Computed values

non-crystalline In-Ga oxide of metal composition In:Ga = 1:5, H atom (neighbours Ga at 1.58 Å (which has 3 O), In at 2.10 Å (5 O); nearest O at 2.61 and 2.84 Å) at an O vacancy holding one H (charge 0; as H on metal; the missing O was bonded to 1 In and 2 Ga; nearest metals Ga at 1.8 Å, Ga at 2.0 Å, In at 2.1 Å, Ga at 3.6 Å and Ga at 3.6 Å)
functional: LAK on r2SCAN geometries
remark: a learned potential made the glass; it may ionize in a larger cell; this form is never the stable one in HSE06
s-like net spin within the atom's PAW radius: 0.019 electrons

non-crystalline Ga-Zn oxide of metal composition Ga:Zn = 1:5, Zn atom (neighbours O at 1.95, 2.00 and 2.03 Å; nearest metal Zn at 2.76 Å; 1.91 Å from the defect) with the most spin in its sphere at an O vacancy (charge +1; the missing O was bonded to 4 Zn; nearest metals Zn at 1.8 Å, Zn at 1.9 Å, Zn at 2.4 Å, Zn at 3.0 Å and Zn at 3.1 Å)
functional: DFT-r2SCAN
remark: a learned potential made the glass; this form is never the stable one in HSE06
s-like net spin within the atom's PAW radius: 0.070 electrons
p-projected spin density integrated over the atomic PAW sphere: 0.057 electrons
d spin density integrated over the atom's PAW sphere: 0.002 electrons

a-InGaZnO4 (cooling rate 3 K/ps), In atom (neighbours O at 2.06, 2.10, 2.11 and 2.13 Å; nearest metal Zn at 3.21 Å; 4.26 Å from the defect) at an O vacancy (charge +1; the missing O was bonded to 1 Ga and 2 Zn; nearest metals Ga at 1.5 Å, Zn at 2.0 Å, Zn at 2.0 Å, Ga at 2.9 Å and Ga at 3.0 Å)
functional: LAK on r2SCAN geometries
remark: a learned potential made the glass; this form is never the stable one in HSE06
s-like net spin within the atom's PAW radius: 0.005 electrons
p-projected spin density integrated over the atomic PAW sphere: 0.001 electrons
d spin density integrated over the atom's PAW sphere: 0.001 electrons

non-crystalline Ga-Zn oxide of metal composition Ga:Zn = 1:1, Zn atom (neighbours O at 2.03, 2.03, 2.03 and 2.18 Å; H at 1.81 Å; nearest metal Ga at 3.03 Å; 1.81 Å from the defect) at interstitial H (charge 0; as H on metal; nearest metals Zn at 1.7 Å, Zn at 1.8 Å, Ga at 3.2 Å, Ga at 3.3 Å and Ga at 3.3 Å)
functional: LAK on r2SCAN geometries
remark: a learned potential made the glass; the structure isn't a minimum in HSE06; this form is never the stable one in HSE06
s-like net spin within the atom's PAW radius: 0.002 electrons
p-projected spin density integrated over the atomic PAW sphere: 0.012 electrons
d spin density integrated over the atom's PAW sphere: 0.044 electrons